formula & method & remark & result \\
\hline
Sc-rich antiphase boundary on (1 0 1) with displacement vector 1/2[1 -1 0] in L12 Al3Sc & PBEsol & not checked against measurements & APB formation energy per unit area, elemental Al as the reservoir 0.859 J/m2 \\
planar fault in NiAl (CsCl prototype, starting configuration 1/2[1 -1 1](2 3 1) APB, resulting shift ≈ [0.35 -0.38 0.46]) & PBEsol & not checked against measurements; it slid to another displacement vector as it relaxed & excess energy per unit area of the APB 0.746 J/m2 \\